DFT results

1. trigonal Sn<sub>3</sub>Si<sub>3</sub>C<sub>4</sub>Ge<sub>2</sub> in P3m1, no. 156, -1.5% strain applied along the [1-100] axis: DFT-LDA electronic DOS in a window of about ±0.4 eV centered on the Fermi energy 0.136 states/eV per atom
2. trigonal WNbSe<sub>4</sub> in P-3m1, no. 164: rev-vdW-DF2 electronic DOS in a window of about ±0.4 eV centered on the Fermi energy 0.411 states/eV per atom
3. trigonal MoTi<sub>3</sub>S<sub>7</sub>Se in P3m1, no. 156, +3.6% [11-20] uniaxial strain, lateral dimensions fixed: PBE+D3(BJ) (remark: doubtful) electronic DOS in a window of about ±0.4 eV centered on the Fermi energy 0.333 states/eV per atom
4. trigonal SnSi<sub>7</sub>C<sub>4</sub>Ge<sub>4</sub> in P3m1, no. 156, pressurized to 20 GPa: GGA-PBE (remark: doubtful: the cells may differ in a second way, such as a distortion that only some of them made, so their differences needn't come from the stated change) electronic DOS in a window of about ±0.4 eV centered on the Fermi energy 0.271 states/eV per atom
5. nickel(II) oxide, ultrathin sheet, with the lattice vectors of CuO: GGA-PBEsol electronic DOS in a window of about ±0.4 eV centered on the Fermi energy 0.901 states/eV per atom, spin polarization near the Fermi level -47.81 %, largest on-site spin moment 0.913 μ_B
6. Hf3Ti2NbN6 in Amm2, +1.5% uniaxial strain along [100]: r²SCAN electronic DOS in a window of about ±0.4 eV centered on the Fermi energy 0.368 states/eV per atom
7. LiMo2O4 in Fd-3m: GGA-PBEsol electronic DOS in a window of about ±0.4 eV centered on the Fermi energy 0.466 states/eV per atom
8. monoclinic TiZr<sub>4</sub>HfN<sub>6</sub> in Pm, no. 6: AM05 electronic DOS in a window of about ±0.4 eV centered on the Fermi energy 0.334 states/eV per atom
9. monoclinic IrRu<sub>2</sub>HfO<sub>8</sub> in C2/m, no. 12: GGA-PBE electronic DOS in a window of about ±0.4 eV centered on the Fermi energy 0.647 states/eV per atom
10. orthorhombic Al<sub>9</sub>NbTaTi in Fmm2, no. 42, shear strain of +4.5% between the [001] and [010] directions: r²SCAN electronic DOS in a window of about ±0.4 eV centered on the Fermi energy 0.254 states/eV per atom, strain energy 11.18 meV per atom, shearing stress (τ) 5.107 GPa
11. Co9S8 in Fm-3m, +1.5% biaxial strain in the (110) plane, other dimensions held: r²SCAN electronic DOS in a window of about ±0.4 eV centered on the Fermi energy 0.446 states/eV per atom, strain energy 5.708 meV per atom, direction-averaged in-plane stress σ<sub>ip</sub> (positive for tension) 4.618 GPa
12. orthorhombic Ru<sub>5</sub>CoLu<sub>2</sub>B<sub>4</sub> in Cmmm, no. 65: AM05 electronic DOS in a window of about ±0.4 eV centered on the Fermi energy 0.649 states/eV per atom
13. monoclinic NiTiHf<sub>2</sub>Si<sub>8</sub> in Pm, no. 6, (001)-plane biaxial strain: +3%: GGA-PBE electronic DOS in a window of about ±0.4 eV centered on the Fermi energy 0.307 states/eV per atom
14. orthorhombic WNbO<sub>4</sub> in Pmn2<sub>1</sub>, no. 31, shear strain of +1.5% between the [100] and [001] directions: GGA-PBEsol electronic DOS in a window of about ±0.4 eV centered on the Fermi energy 0.416 states/eV per atom, strain energy 0.926 meV per atom, shearing stress (τ) 1.742 GPa
15. trigonal GaPdLiF<sub>6</sub> in P-31c, no. 163, (0001)-plane biaxial strain: +2%: SCAN electronic DOS in a window of about ±0.4 eV centered on the Fermi energy 0.566 states/eV per atom
16. orthorhombic HgMgTe<sub>2</sub> in Imma, no. 74: r²SCAN electronic DOS in a window of about ±0.4 eV centered on the Fermi energy 0.302 states/eV per atom, relative energy vs. P4/mmm ordering 20.64 meV per atom